Calculated properties

Formula	Symmetry	System	Method	Computed band-gap energy [eV]
Ga4Al3P3Sb4	R3m	-1.6% biaxial strain in the (0001) plane	HSE	0.16